| Crystal | Space group | System | Theory | Remark | Work function [eV] |
|---|---|---|---|---|---|
| Al4Ir5W | P4/mmm, tetragonal | (110) surface, 6.2 Å thick film | PBEsol | - | 5.02 |
| Sr3Cu2Ge3 | Cmcm | (110) surface, 7.9 Å film | WC | - | 3.05 |
| CaSb | P6_3/mmc, hexagonal | (10-10) surface, 4.1 Å thick film | PBEsol | doubtful | 2.92 |
| AlPdMg4 | I422, tetragonal | (100) surface, 16.8 Å thick film | MS-B86bl | - | 3.38 |
| Al3Cu3Ag | R3m, rhombohedral | (11-20) surface, 5.5 Å thick film | PBEsol | doubtful: the cells may differ in a second way, such as a distortion that only some of them made, so their differences needn't come from the stated change | 4.26 |
| Bi2STeI2 | - | Se substituting for I (site 2 of 2) in a sheet, 1 in 12 | HSE06 | doubtful | 6.54 |
| AgPdSr2 | P4/mmm, tetragonal | (110) surface, 5.3 Å thick film | PBEsol | - | 2.31 |
| Sn2Ir2Ca | P4/nmm, tetragonal | (110) surface, 4.4 Å thick film | SCAN+rVV10 | - | 3.93 |
| Mo5Ta3 | I4mm, tetragonal | (100) surface, 11.2 Å thick film | LDA | - | 4.39 |
| AuPdSrSi2 | I-4m2, tetragonal | (100) surface, 6.5 Å thick film | PBEsol | - | 3.90 |
| Hf2TaAu | P4/mmm | (110) surface, 7.1 Å film | SG4 | - | 4.11 |
| Ti3Pd7 | C2/m | (100) surface, 13.7 Å film | PBEsol | - | 3.65 |
| Bi2AuCa | I4/mmm, tetragonal | (100) surface, 9.4 Å thick film | r²SCAN | - | 3.94 |
| CdPb2SSe2 | Imm2, orthorhombic | (100) surface, 10.3 Å thick film | r²SCAN | - | 4.42 |
| Sc2PTe2 | R-3m | sheet, 1 layer | vdW-DF-C09 | doubtful | 5.58 |
| Sc2Cr2CSi2 | C2/m | (100) surface, 12.7 Å film | PBEsol | - | 3.66 |